{"compound": "PdP₂", "space_group": "C2/c", "method": "DFT-PBE", "avg. NN distance at the Pd site (4 neighbors) [Å]": 2.357}